Simulation summary

SrGaSn (P63/mmc)
functional: r2SCAN
free-carrier plasma frequency: 1.9 eV
root-mean-square Fermi velocity: 0.50 ×10⁶ m/s
ω_log: 7.7 meV
coupling-weighted RMS phonon energy: 11 meV
λ⟨(ħω)²⟩: 29 meV²
phonon energy at which the cumulative electron-phonon coupling λ(ω) reaches half its total: 5.8 meV

Zr6Pt7Al16 intermetallic (Fm-3m)
functional: r2SCAN
free-carrier plasma frequency: 2.7 eV
root-mean-square Fermi velocity: 0.37 ×10⁶ m/s
ω_log: 14 meV
coupling-weighted RMS phonon energy: 21 meV
λ⟨(ħω)²⟩: 220 meV²
phonon energy at which the cumulative electron-phonon coupling λ(ω) reaches half its total: 14 meV

cesium graphite (CsC8) (P6/mmm)
functional: r2SCAN
free-carrier plasma frequency: 3.9 eV
root-mean-square Fermi velocity: 0.62 ×10⁶ m/s
Fermi-level density of states g(EF) summed over spin: 0.22 per eV per atom
electron-phonon coupling parameter λep: 0.38
λtr: 0.41
phonon energy at 50% of the integrated transport EPC strength λtr: 86 meV
experiment: CsC8 (phase not stated): plasma energy 2 eV (single crystal, along c, approximate, effective Drude value, E parallel to c, polarized optical reflectance)

Ba3Al2Ge2 (barium aluminum germanide) (Immm)
functional: r2SCAN
free-carrier plasma frequency: 2.1 eV
root-mean-square Fermi velocity: 0.36 ×10⁶ m/s
ω_log: 13 meV
coupling-weighted RMS phonon energy: 17 meV
λ⟨(ħω)²⟩: 96 meV²
phonon energy at which the cumulative electron-phonon coupling λ(ω) reaches half its total: 12 meV

ThCr2Si2-type SrCo2Si2 (I4/mmm)
functional: r2SCAN
plasma frequency along the a axis: 3.4 eV
c-axis plasma frequency: 4.3 eV

ThSe (Fm-3m)
functional: PBEsol + SOC
free-carrier plasma frequency: 5.5 eV
root-mean-square Fermi velocity: 0.64 ×10⁶ m/s
ω_log: 7.1 meV
coupling-weighted RMS phonon energy: 11 meV
λ⟨(ħω)²⟩: 42 meV²
phonon energy at which the cumulative electron-phonon coupling λ(ω) reaches half its total: 7.4 meV

MgAg2Cd intermetallic (Fm-3m)
functional: r2SCAN
free-carrier plasma frequency: 8.7 eV
root-mean-square Fermi velocity: 1.44 ×10⁶ m/s
ω_log: 9.3 meV
coupling-weighted RMS phonon energy: 14 meV
λ⟨(ħω)²⟩: 56 meV²
phonon energy at which the cumulative electron-phonon coupling λ(ω) reaches half its total: 9.4 meV

Lu4PdGa12 (Im-3m)
functional: r2SCAN
free-carrier plasma frequency: 3.5 eV
root-mean-square Fermi velocity: 0.68 ×10⁶ m/s
ω_log: 13 meV
coupling-weighted RMS phonon energy: 16 meV
λ⟨(ħω)²⟩: 68 meV²
phonon energy at which the cumulative electron-phonon coupling λ(ω) reaches half its total: 14 meV

LaRhIn5 (P4/mmm)
functional: r2SCAN
free-carrier plasma frequency: 4.7 eV
root-mean-square Fermi velocity: 0.81 ×10⁶ m/s
ω_log: 11 meV
coupling-weighted RMS phonon energy: 13 meV
λ⟨(ħω)²⟩: 45 meV²
phonon energy at which the cumulative electron-phonon coupling λ(ω) reaches half its total: 12 meV

Sr2PdPt2 intermetallic (Immm)
functional: r2SCAN
free-carrier plasma frequency: 3.3 eV
root-mean-square Fermi velocity: 0.48 ×10⁶ m/s
Fermi-level density of states g(EF) summed over spin: 0.41 per eV per atom
electron-phonon coupling parameter λep: 0.33
λtr: 0.26
phonon energy at 50% of the integrated transport EPC strength λtr: 10 meV

ErPdAl (Pnma)
functional: r2SCAN
free-carrier plasma frequency: 3.7 eV
root-mean-square Fermi velocity: 0.51 ×10⁶ m/s
Fermi-level density of states g(EF) summed over spin: 0.39 per eV per atom
electron-phonon coupling parameter λep: 0.33
λtr: 0.33
phonon energy at 50% of the integrated transport EPC strength λtr: 12 meV

alpha-ThSi2-type LaSi2 (I41/amd)
functional: r2SCAN
free-carrier plasma frequency: 5.0 eV
root-mean-square Fermi velocity: 0.68 ×10⁶ m/s
Fermi-level density of states g(EF) summed over spin: 0.45 per eV per atom
electron-phonon coupling parameter λep: 0.53
λtr: 0.52
phonon energy at 50% of the integrated transport EPC strength λtr: 22 meV

HoIrSn intermetallic (P-62m)
functional: r2SCAN
free-carrier plasma frequency: 3.5 eV
root-mean-square Fermi velocity: 0.37 ×10⁶ m/s
ω_log: 9.6 meV
coupling-weighted RMS phonon energy: 12 meV
λ⟨(ħω)²⟩: 110 meV²
phonon energy at which the cumulative electron-phonon coupling λ(ω) reaches half its total: 11 meV

Sc2HfAl9 intermetallic (P4/mmm)
functional: r2SCAN
plasma frequency along the a axis: 5.6 eV
c-axis plasma frequency: 5.5 eV

Ni2GeSi (Pmn21)
functional: r2SCAN
free-carrier plasma frequency: 5.3 eV
root-mean-square Fermi velocity: 0.72 ×10⁶ m/s
ω_log: 20 meV
coupling-weighted RMS phonon energy: 24 meV
λ⟨(ħω)²⟩: 140 meV²
phonon energy at which the cumulative electron-phonon coupling λ(ω) reaches half its total: 20 meV

Ba3GaGe3 (Imm2)
functional: r2SCAN
free-carrier plasma frequency: 2.5 eV
root-mean-square Fermi velocity: 0.45 ×10⁶ m/s
Fermi-level density of states g(EF) summed over spin: 0.37 per eV per atom
electron-phonon coupling parameter λep: 0.68
λtr: 0.71
phonon energy at 50% of the integrated transport EPC strength λtr: 8.0 meV

SrHg3 intermetallic (P63/mmc)
functional: r2SCAN
free-carrier plasma frequency: 5.3 eV
root-mean-square Fermi velocity: 0.75 ×10⁶ m/s
Fermi-level density of states g(EF) summed over spin: 0.52 per eV per atom
electron-phonon coupling parameter λep: 0.98
λtr: 0.97
phonon energy at 50% of the integrated transport EPC strength λtr: 4.2 meV

BaPdGe3 (I4mm)
functional: r2SCAN
plasma frequency along the a axis: 5.4 eV
c-axis plasma frequency: 3.9 eV

DyPdGa (Pnma)
functional: r2SCAN
free-carrier plasma frequency: 3.9 eV
root-mean-square Fermi velocity: 0.47 ×10⁶ m/s
Fermi-level density of states g(EF) summed over spin: 0.52 per eV per atom
electron-phonon coupling parameter λep: 0.55
λtr: 0.56
phonon energy at 50% of the integrated transport EPC strength λtr: 9.6 meV

NbCoSi (niobium cobalt silicide) (Pnma)
functional: r2SCAN
free-carrier plasma frequency: 1.6 eV
root-mean-square Fermi velocity: 0.23 ×10⁶ m/s
Fermi-level density of states g(EF) summed over spin: 0.25 per eV per atom
electron-phonon coupling parameter λep: 0.11
λtr: 0.12
phonon energy at 50% of the integrated transport EPC strength λtr: 27 meV

InSb2Te4 (R-3m)
functional: r2SCAN
plasma frequency along the a axis: 2.8 eV
c-axis plasma frequency: 2.0 eV

MnFeCo2 intermetallic (P4/mmm)
functional: PBEsol
plasma frequency of the majority-spin carriers: 4.0 eV
majority-spin density of states at the Fermi level: 0.37 per eV per atom
electron-phonon coupling strength in the majority-spin channel: 0.15
majority-spin transport electron-phonon coupling constant: 0.16
minority-spin plasma energy: 2.1 eV
minority-spin DOS at EF: 0.11 per eV per atom

Heusler YPd2In
functional: r2SCAN
free-carrier plasma frequency: 5.9 eV
root-mean-square Fermi velocity: 0.73 ×10⁶ m/s
ω_log: 7.1 meV
coupling-weighted RMS phonon energy: 9.4 meV
λ⟨(ħω)²⟩: 55 meV²
phonon energy at which the cumulative electron-phonon coupling λ(ω) reaches half its total: 6.9 meV

sudburyite (palladium antimonide) (P63/mmc)
functional: PBEsol + SOC
free-carrier plasma frequency: 6.6 eV
root-mean-square Fermi velocity: 0.86 ×10⁶ m/s
ω_log: 9.1 meV
coupling-weighted RMS phonon energy: 12 meV
λ⟨(ħω)²⟩: 69 meV²
phonon energy at which the cumulative electron-phonon coupling λ(ω) reaches half its total: 8.0 meV

GdTl3 (Pm-3m)
functional: PBEsol
ħω_p for each spin channel: 3.6 eV
density of states at the Fermi level per spin: 0.34 per eV per atom
spin-resolved e–ph coupling parameter, either spin: 0.39
electron–phonon transport coupling constant λtr for carriers of either spin: 0.42

NdPdGe2 (Cmcm)
functional: r2SCAN
free-carrier plasma frequency: 4.6 eV
root-mean-square Fermi velocity: 0.71 ×10⁶ m/s
Fermi-level density of states g(EF) summed over spin: 0.32 per eV per atom
electron-phonon coupling parameter λep: 0.54
λtr: 0.54
phonon energy at 50% of the integrated transport EPC strength λtr: 11 meV

Ba3GaAlGe2 (barium gallium aluminum germanide) (Imm2)
functional: r2SCAN
free-carrier plasma frequency: 2.1 eV
root-mean-square Fermi velocity: 0.39 ×10⁶ m/s
Fermi-level density of states g(EF) summed over spin: 0.36 per eV per atom
electron-phonon coupling parameter λep: 0.35
λtr: 0.38
phonon energy at 50% of the integrated transport EPC strength λtr: 11 meV

Ta3Si (P42/n)
functional: PBEsol
free-carrier plasma frequency: 1.7 eV
root-mean-square Fermi velocity: 0.18 ×10⁶ m/s
ω_log: 15 meV
coupling-weighted RMS phonon energy: 18 meV
λ⟨(ħω)²⟩: 120 meV²
phonon energy at which the cumulative electron-phonon coupling λ(ω) reaches half its total: 14 meV

GaAl2C (gallium aluminum carbide) (P63/mmc)
functional: r2SCAN
plasma frequency along the a axis: 6.5 eV
c-axis plasma frequency: 3.3 eV

Hf2V3Co intermetallic (R-3m)
functional: r2SCAN
free-carrier plasma frequency: 2.7 eV
root-mean-square Fermi velocity: 0.32 ×10⁶ m/s
ω_log: 19 meV
coupling-weighted RMS phonon energy: 22 meV
λ⟨(ħω)²⟩: 120 meV²
phonon energy at which the cumulative electron-phonon coupling λ(ω) reaches half its total: 18 meV

Pt5AlP (platinum aluminum phosphide) (P4/mmm)
functional: PBEsol + SOC
free-carrier plasma frequency: 2.8 eV
root-mean-square Fermi velocity: 0.61 ×10⁶ m/s
ω_log: 10 meV
coupling-weighted RMS phonon energy: 17 meV
λ⟨(ħω)²⟩: 39 meV²
phonon energy at which the cumulative electron-phonon coupling λ(ω) reaches half its total: 9.6 meV

BaPd (Cmcm)
functional: r2SCAN
plasma frequency along the a axis: 1.3 eV
ωp (E ∥ b): 1.4 eV
c-axis plasma frequency: 2.0 eV